Calculated properties

Compound & System & Method & Remark & ²H quadrupolar coupling constant (C_Q) [MHz] & EFG tensor asymmetry \\
\hline
amorphous InGaZnO_x (In/Ga/Zn molar ratio 1/4/1) & H atom (of a hydroxyl; nearest O at 0.973 and 1.93 Å; its O has Ga at 1.92 Å (which has 5 O), Ga at 1.92 Å (5 O)) at an O vacancy holding two H (charge +2; as one H on metal and a hydroxyl; the missing O was bonded to 2 Ga and 1 Zn; nearest metals Ga at 1.8 Å, Ga at 1.9 Å, Zn at 2.6 Å, Ga at 2.9 Å and Ga at 3.7 Å) & r2SCAN & such values missed their lab check, which had only other elements; a learned potential made the glass & 0.261 & 0.08 \\
amorphous InGaZnO_x (In/Ga/Zn molar ratio 5/1/6) & H atom (neighbours Ga at 1.57 Å (which has 3 O), Zn at 1.72 Å (3 O); nearest O at 2.48 and 2.59 Å) at an O vacancy with one H 3.2 Å away (charge -1; as H on metal; the missing O was bonded to 1 In, 1 Ga and 1 Zn; the metals nearest to the vacant site are In at 1.7 Å, In at 2.0 Å, In at 2.3 Å, Zn at 2.3 Å and Zn at 3.7 Å) & LAK on r²SCAN geometries & such values missed their lab check, which had only other elements; a learned potential made the glass; the structure isn't a minimum in HSE06; metals trap two of the electrons, and in HSE06 such forms are almost never as stable as charge +1 & 0.098 & 0.15 \\
amorphous InGaZnO_x (In/Ga/Zn molar ratio 3/2/1) & H atom (neighbours In at 1.83 Å (which has 5 O), In at 1.90 Å (5 O); nearest O at 2.40 and 2.44 Å) at interstitial H (charge -1; as H on metal; nearest metals In at 1.8 Å, In at 1.9 Å, Zn at 3.0 Å, In at 3.2 Å and Ga at 3.2 Å) & LAK on r²SCAN geometries & such values missed their lab check, which had only other elements; a learned potential made the glass; usually not the lowest form at this charge; includes a lasting rearrangement of the glass & 0.085 & 0.02 \\
amorphous In-Ga oxide (In:Ga = 2:1) & H atom (neighbours Ga at 1.64 Å (which has 4 O), In at 2.26 Å (5 O); nearest O at 2.53 and 2.75 Å) at an O vacancy holding one H (charge +1; as H on metal; the missing O was bonded to 2 In and 2 Ga; nearest metals Ga at 1.8 Å, In at 2.2 Å, Ga at 2.3 Å, In at 2.4 Å and Ga at 3.4 Å) & r2SCAN & such values missed their lab check, which had only other elements; a learned potential made the glass; the structure isn't a minimum in HSE06 & 0.064 & 0.10 \\
amorphous In-Ga-Zn oxide (In:Ga:Zn = 4:1:1) & H atom (neighbours In at 1.95 Å (which has 4 O), In at 2.06 Å (5 O); nearest O at 2.77 and 2.89 Å) at an O vacancy holding two H (charge +2; as one H on metal and a hydroxyl; the missing O was bonded to 3 In and 1 Zn; nearest metals In at 2.1 Å, In at 2.3 Å, Zn at 2.3 Å, In at 2.6 Å and Ga at 3.3 Å) & LAK on r²SCAN geometries & such values missed their lab check, which had only other elements; a learned potential made the glass; the sign means little, as η is near 1 & 0.027 & 0.91 \\
amorphous oxide of In and Zn in the atomic ratio 2:1 & H atom (neighbours Zn at 1.71 Å (which has 3 O), In at 1.88 Å (5 O); nearest O at 2.60 and 2.64 Å; H at 2.26 Å) at an O vacancy holding two H (charge 0; as two H on metals; the missing O was bonded to 2 In and 2 Zn; nearest metals Zn at 2.1 Å, In at 2.3 Å, In at 2.5 Å, In at 3.0 Å and Zn at 3.3 Å) & LAK on r²SCAN geometries & such values missed their lab check, which had only other elements; a learned potential made the glass; includes a lasting rearrangement of the glass & 0.059 & 0.29 \\
amorphous oxide of In and Zn in the atomic ratio 1:3 & H atom (neighbours Zn at 1.63 Å (which has 3 O), Zn at 1.68 Å (4 O); nearest O at 2.45 and 2.77 Å) at interstitial H (charge -1; as H on metal; nearest metals Zn at 1.6 Å, Zn at 1.7 Å, Zn at 2.8 Å, Zn at 3.1 Å and Zn at 3.2 Å) & HSE06 on r²SCAN geometries & such values missed their lab check, which had only other elements; a learned potential made the glass; usually not the lowest form at this charge; includes a lasting rearrangement of the glass & 0.085 & 0.19 \\
amorphous InGaZnO_x (In/Ga/Zn molar ratio 1/1/2) & H atom (neighbours Zn at 1.64 Å (which has 3 O), Zn at 1.78 Å (4 O); nearest O at 2.44 and 2.52 Å) at an O vacancy with one H 2.1 Å away (charge -1; as H on metal; the missing O was bonded to 2 Ga and 1 Zn; the metals nearest to the vacant site are Ga at 1.4 Å, Ga at 1.4 Å, Zn at 2.1 Å, In at 3.1 Å and Zn at 3.1 Å) & HSE06 on r²SCAN geometries & such values missed their lab check, which had only other elements; a learned potential made the glass; metals trap two of the electrons, and in HSE06 such forms are almost never as stable as charge +1; the sign means little, as η is near 1 & 0.041 & 0.91 \\
amorphous In-Ga oxide (In:Ga = 1:5) & H atom (neighbours Ga at 1.58 Å (which has 4 O); nearest O at 2.45 and 2.55 Å) at an O vacancy with one H 2.2 Å away (charge -1; as H on metal; the missing O was bonded to 3 Ga; the metals nearest to the vacant site are Ga at 1.5 Å, Ga at 1.6 Å, Ga at 2.2 Å, In at 3.2 Å and Ga at 3.4 Å) & r2SCAN & such values missed their lab check, which had only other elements; a learned potential made the glass; metals trap two of the electrons, and in HSE06 such forms are almost never as stable as charge +1 & 0.066 & 0.12 \\
amorphous In-Zn oxide (In:Zn = 1:5) & H atom (of a hydroxyl; nearest O at 1.026 and 1.50 Å; its O has Zn at 1.96 Å (which has 3 O), Zn at 2.02 Å (4 O), Zn at 2.04 Å (4 O)) at an O vacancy holding two H (charge +2; as one H on metal and a hydroxyl; the missing O was bonded to 4 Zn; nearest metals Zn at 1.7 Å, Zn at 2.0 Å, Zn at 2.2 Å, Zn at 2.6 Å and In at 3.1 Å) & HSE06 on r²SCAN geometries & such values missed their lab check, which had only other elements; a learned potential made the glass; includes a lasting rearrangement of the glass & 0.139 & 0.09 \\
amorphous In-Ga oxide (In:Ga = 1:2) & H atom (neighbours Ga at 1.79 Å (which has 3 O), In at 1.94 Å (5 O); nearest O at 2.59 and 2.61 Å) at an O vacancy holding one H (charge -1; as H on metal; the missing O was bonded to 2 Ga; nearest metals Ga at 1.4 Å, Ga at 1.7 Å, Ga at 2.6 Å, In at 2.9 Å and In at 3.5 Å) & HSE06 on r²SCAN geometries & such values missed their lab check, which had only other elements; a learned potential made the glass; metals trap two of the electrons, and in HSE06 such forms are almost never as stable as charge +1 & 0.049 & 0.45 \\
amorphous oxide of Ga and Zn in the atomic ratio 2:1 & H atom (neighbours Zn at 1.72 Å (which has 3 O), Zn at 1.73 Å (3 O); nearest O at 2.65 and 2.85 Å) at interstitial H (charge -1; as H on metal; nearest metals Zn at 1.7 Å, Zn at 1.7 Å, Ga at 2.5 Å, Ga at 3.1 Å and Ga at 3.3 Å) & r2SCAN & such values missed their lab check, which had only other elements; a learned potential made the glass; usually not the lowest form at this charge; includes a lasting rearrangement of the glass & 0.050 & 0.59 \\
amorphous oxide of Ga and Zn in the atomic ratio 5:1 & H atom (neighbours Ga at 1.53 Å (which has 3 O); nearest O at 2.49 and 2.75 Å) at an O vacancy holding one H (charge +1; as H on metal; the missing O was bonded to 3 Ga; nearest metals Ga at 1.7 Å, Ga at 2.7 Å, Ga at 2.8 Å, Ga at 3.1 Å and Ga at 3.4 Å) & LAK on r²SCAN geometries & such values missed their lab check, which had only other elements; a learned potential made the glass & 0.088 & 0.08 \\
amorphous InGaZnO_x (In/Ga/Zn molar ratio 2/3/1) & H atom (of a hydroxyl; nearest O at 0.977 and 2.20 Å; its O has Ga at 1.90 Å (which has 5 O), In at 2.22 Å (6 O), In at 2.54 Å (4 O)) at interstitial H (charge -1; as a hydroxyl; nearest metals Ga at 2.3 Å, In at 2.7 Å, In at 2.8 Å, In at 3.1 Å and Ga at 3.2 Å) & LAK on r²SCAN geometries & such values missed their lab check, which had only other elements; a learned potential made the glass; it may ionize in a larger cell; metals trap two of the electrons, and in HSE06 such forms are almost never as stable as charge +1 & 0.263 & 0.07 \\
amorphous Ga$_{2}$O$_{3}$ & H atom (of a hydroxyl; nearest O at 0.973 and 2.11 Å; its O has Ga at 1.89 Å (which has 4 O), Ga at 1.92 Å (4 O)) at interstitial H (charge +1; as a hydroxyl; nearest metals Ga at 2.4 Å, Ga at 2.5 Å, Ga at 2.7 Å, Ga at 3.0 Å and Ga at 3.5 Å) & r2SCAN & such values missed their lab check, which had only other elements; a learned potential made the glass; includes a lasting rearrangement of the glass & 0.271 & 0.08 \\
amorphous In$_{2}$O$_{3}$ & H atom (neighbours In at 1.82 Å (which has 4 O), In at 2.13 Å (5 O), In at 2.44 Å (4 O); nearest O at 2.79 and 2.81 Å) at an O vacancy holding two H (charge +2; as one H on metal and a hydroxyl; the missing O was bonded to 4 In; nearest metals In at 2.0 Å, In at 2.3 Å, In at 2.4 Å, In at 2.9 Å and In at 4.0 Å) & r2SCAN & such values missed their lab check, which had only other elements; a learned potential made the glass & 0.041 & 0.47 \\
amorphous InGaZnO_x (In/Ga/Zn molar ratio 1/2/1) & H atom (of a hydroxyl; nearest O at 0.990 and 1.73 Å; its O has Ga at 1.95 Å (which has 5 O), Zn at 1.97 Å (4 O)) at interstitial H (charge +1; as a hydroxyl; nearest metals Zn at 2.2 Å, Zn at 2.6 Å, Ga at 2.7 Å, Ga at 2.8 Å and In at 2.9 Å) & HSE06 on r²SCAN geometries & such values missed their lab check, which had only other elements; a learned potential made the glass & 0.212 & 0.05 \\
amorphous InGaZnO_x (In/Ga/Zn molar ratio 10/1/1) & H atom (neighbours Ga at 1.66 Å (which has 4 O), In at 2.10 Å (5 O); nearest O at 2.65 and 2.70 Å) at an O vacancy holding two H (charge +2; as one H on metal and a hydroxyl; the missing O was bonded to 3 In and 1 Ga; nearest metals Ga at 1.8 Å, In at 2.2 Å, In at 2.5 Å, In at 2.8 Å and In at 3.6 Å) & LAK on r²SCAN geometries & such values missed their lab check, which had only other elements; a learned potential made the glass; includes a lasting rearrangement of the glass & 0.068 & 0.13 \\
amorphous In-Ga oxide (In:Ga = 3:1) & H atom (neighbours Ga at 1.53 Å (which has 3 O), In at 2.45 Å (5 O); nearest O at 2.28 and 2.48 Å) at an O vacancy holding two H (charge 0; as two H on metals; the missing O was bonded to 2 In and 2 Ga; nearest metals Ga at 1.8 Å, In at 2.3 Å, Ga at 2.5 Å, In at 2.6 Å and Ga at 3.5 Å) & r2SCAN & such values missed their lab check, which had only other elements; a learned potential made the glass & 0.091 & 0.09 \\
amorphous oxide of In and Zn in the atomic ratio 1:2 & H atom (neighbours Zn at 1.60 Å (which has 3 O), Zn at 1.71 Å (3 O); nearest O at 2.63 and 2.75 Å) at an O vacancy holding one H (charge -1; as H on metal; the missing O was bonded to 1 In and 3 Zn; nearest metals Zn at 1.9 Å, Zn at 2.1 Å, In at 2.3 Å, Zn at 2.4 Å and Zn at 2.8 Å) & HSE06 on r²SCAN geometries & such values missed their lab check, which had only other elements; a learned potential made the glass; it may ionize in a larger cell; metals trap two of the electrons, and in HSE06 such forms are almost never as stable as charge +1 & 0.064 & 0.42 \\
amorphous InGaZnO_x (In/Ga/Zn molar ratio 2/1/2) & H atom (of a hydroxyl; nearest O at 0.993 and 1.68 Å; its O has Zn at 2.06 Å (which has 4 O), In at 2.17 Å (6 O), In at 2.36 Å (4 O)) at interstitial H (charge -1; as a hydroxyl; nearest metals In at 2.6 Å, Zn at 2.6 Å, Zn at 2.6 Å, In at 2.7 Å and In at 2.8 Å) & r2SCAN & such values missed their lab check, which had only other elements; a learned potential made the glass; it may ionize in a larger cell; metals trap two of the electrons, and in HSE06 such forms are almost never as stable as charge +1 & 0.209 & 0.02 \\
amorphous InGaZnO_x (In/Ga/Zn molar ratio 1/3/2) & H atom (neighbours Zn at 1.64 Å (which has 3 O), Zn at 1.71 Å (2 O); nearest O at 2.62 and 2.63 Å) at an O vacancy with one H 2.1 Å away (charge -1; as H on metal; the missing O was bonded to 1 In, 1 Ga and 1 Zn; the metals nearest to the vacant site are Zn at 1.5 Å, Ga at 1.6 Å, In at 2.4 Å, Ga at 3.1 Å and Zn at 3.3 Å) & HSE06 on r²SCAN geometries & such values missed their lab check, which had only other elements; a learned potential made the glass; the structure isn't a minimum in HSE06; metals trap two of the electrons, and in HSE06 such forms are almost never as stable as charge +1 & 0.091 & 0.07 \\
amorphous InGaZnO_x (In/Ga/Zn molar ratio 2/1/3) & H atom (neighbours Zn at 1.65 Å (which has 3 O), Zn at 1.67 Å (3 O); nearest O at 2.69 and 2.85 Å) at an O vacancy holding two H (charge +2; as one H on metal and a hydroxyl; the missing O was bonded to 1 Ga and 3 Zn; nearest metals Zn at 1.9 Å, Zn at 2.0 Å, Zn at 2.3 Å, Ga at 3.1 Å and Zn at 3.4 Å) & r2SCAN & such values missed their lab check, which had only other elements; a learned potential made the glass & 0.057 & 0.62 \\
amorphous In-Ga-Zn oxide (In:Ga:Zn = 1:3:6) & H atom (of a hydroxyl; nearest O at 0.969 and 2.52 Å; its O has Zn at 1.96 Å (which has 4 O), Zn at 2.01 Å (4 O)) at interstitial H (charge -1; as a hydroxyl; nearest metals Ga at 2.3 Å, Zn at 2.3 Å, Zn at 2.6 Å, Zn at 2.7 Å and Zn at 2.8 Å) & HSE06 on r²SCAN geometries & such values missed their lab check, which had only other elements; a learned potential made the glass; metals trap two of the electrons, and in HSE06 such forms are almost never as stable as charge +1 & 0.286 & 0.01 \\